| Crystal | Case | Theory | Remark | Result |
|---|---|---|---|---|
| pair of neutral Tc and Lu atoms in vacuum | most stable electronic state found, E = 0 for the dissociated atoms | scalar-relativistic LDA | not checked against measurements | E_int at R = 1.4 Å 21.58 eV; E_int at R = 1.5 Å 10.54 eV; E_int at R = 1.6 Å 4.036 eV; E_int at R = 1.8 Å -1.911 eV; E_int at R = 2 Å -4.026 eV |
| an isolated pair of neutral S and Pd atoms | lowest electronic state found, relative to the separate atoms | scalar-relativistic MP2 | not checked against measurements | E_int at R = 0.6 Å 770.7 eV; E_int at R = 0.7 Å 468.8 eV; E_int at R = 0.8 Å 285.1 eV; E_int at R = 0.9 Å 169.8 eV; E_int at R = 1 Å 101.8 eV; E_int at R = 1.1 Å 61.76 eV |
| pair of neutral Y and Au atoms in vacuum | most stable electronic state found, E = 0 for the dissociated atoms | scalar-relativistic r²SCAN | not checked against measurements | E_int at R = 0.8 Å 672.3 eV; E_int at R = 0.9 Å 406.9 eV; E_int at R = 1 Å 250.1 eV; E_int at R = 1.1 Å 156.4 eV; E_int at R = 1.2 Å 99.03 eV; E_int at R = 1.3 Å 63.09 eV |
| isolated neutral Xe–Xe diatomic system | most stable electronic state found, E = 0 for the dissociated atoms | scalar-relativistic PBE0 | the same calculation in r2SCAN missed its lab check on noble gases' repulsion below 80 eV | E_int at R = 1.4 Å 92.80 eV; E_int at R = 1.5 Å 68.72 eV; E_int at R = 1.6 Å 51.63 eV; E_int at R = 1.8 Å 29.87 eV; E_int at R = 2 Å 17.33 eV; E_int at R = 2.2 Å 10.00 eV |
| pair of neutral Y and Hf atoms in vacuum | most stable electronic state found, E = 0 for the dissociated atoms | scalar-relativistic PBE0 | not checked against measurements | E_int at R = 0.35 Å 9484.9 eV; E_int at R = 0.4 Å 6497.8 eV; E_int at R = 0.45 Å 4579.4 eV; E_int at R = 0.5 Å 3259.2 eV; E_int at R = 0.6 Å 1699.2 eV; E_int at R = 0.7 Å 959.7 eV |
| pair of neutral H and Au atoms in vacuum | most stable electronic state found, E = 0 for the dissociated atoms | scalar-relativistic LDA | not checked against measurements | E_int at R = 0.3 Å 524.6 eV; E_int at R = 0.35 Å 360.8 eV; E_int at R = 0.4 Å 254.5 eV; E_int at R = 0.45 Å 182.3 eV; E_int at R = 0.5 Å 132.0 eV; E_int at R = 0.6 Å 70.84 eV |
| pair of neutral Ne and Mn atoms in vacuum | most stable electronic state found, E = 0 for the dissociated atoms | scalar-relativistic CCSD(T) | not checked against measurements | E_int at R = 0.9 Å 72.73 eV; E_int at R = 1 Å 47.71 eV; E_int at R = 1.1 Å 30.83 eV; E_int at R = 1.2 Å 20.10 eV; E_int at R = 1.3 Å 13.10 eV; E_int at R = 1.4 Å 8.423 eV |
| pair of neutral Na and Ni atoms in vacuum | most stable electronic state found, E = 0 for the dissociated atoms | scalar-relativistic MP2 | not checked against measurements; less sure, as one determinant describes the pair poorly | E_int at R = 1 Å 47.36 eV |